aluminium nitride (AlN), Au$_{\mathrm{Al}}$ center, charge +1, spin 3/2, about C3v symmetry, nucleus: Al with 4 N at 1.88 to 1.89 Å, 3.14 Å from the atom with the most spin, mean of 3 alike
functional: DD-PBE0 on HSE06 geometries
remark: the isotropic part lacks core polarization
isotropic component of the aluminum-27 hyperfine interaction: -2.95 MHz
axial part b of the aluminum-27 hyperfine interaction (A∥ = A$_{iso}$ + 2b): 0.44 MHz

θ-aluminum(III) oxide (No. 12), Hf$_{\mathrm{Al}}$-F$_{\mathrm{O}}$, charge -1, spin 1/2, on the O site with 3 Al at a mean 1.83 Å and the Al site with 6 O at a mean 1.93 Å, about C1 symmetry, nucleus: Al with 5 O at 1.85 to 2.03 Å, 2.86 Å from the atom with the most spin
functional: HSE06 hybrid DFT
remark: the isotropic part lacks core polarization
isotropic component of the aluminum-27 hyperfine interaction: 256 MHz
axial part b of the aluminum-27 hyperfine interaction (A∥ = A$_{iso}$ + 2b): 14.3 MHz